{"compound": "Cd2RbCsOSe2", "space_group": "P-1", "method": "HSE06 hybrid DFT", "mean distance from Rb to its 2 nearest neighbours [Å]": 2.942}
{"compound": "Ca3BPO3", "space_group": "P6_3/mmc", "system": "neutral P antisite on the B site, 48-atom cell", "method": "HSE06 hybrid DFT", "calculated widest gap near the Fermi level [eV]": 3.249, "calculated gap between filled and empty levels [eV]": 3.249}
{"compound": "PtLa3Te2", "space_group": "I4/mmm", "system": "(1 0 0) face, 8.9 Å film", "method": "rev-vdW-DF2", "work function [eV]": 3.28}
{"compound": "Bi3Pd2Sr2", "space_group": "C2/m", "system": "(1 0 0) face, 5.3 Å film", "method": "r2SCAN meta-GGA", "calculated band gap [eV]": 0.00}
{"compound": "BiTeSe4", "space_group": "P2/m", "system": "sheet, 1 layer", "method": "PET-MAD-S 1.6 (machine-learned potential)", "remark": "doubtful: it includes the strain energy of another functional's geometry", "formation energy [eV per atom]": -0.06}
{"compound": "In7As5Sb2", "space_group": "I-4m2", "system": "substitutional Pb on the In site (site 4 of 4), 1 in 14", "method": "BEEF-vdW", "substitution energy [eV]": 0.94}
{"compound": "Cd2OS", "space_group": "Pnma", "system": "neutral Cd interstitial, 32-atom cell", "method": "HSE06 hybrid DFT", "calculated widest gap near the Fermi level [eV]": 0.624, "calculated gap between filled and empty levels [eV]": 0.624, "net spin moment of the cell [μB]": 0.000, "largest spin moment on one atom [μB]": 0.000}
{"compound": "AlCu6Ag5", "space_group": "Cm", "system": "neutral Ag vacancy (next to 7 Ag and 6 Cu), 36-atom cell", "method": "r2SCAN+D3(BJ)-ATM", "density of states within about 0.4 eV of the Fermi level [states/eV per atom]": 0.274}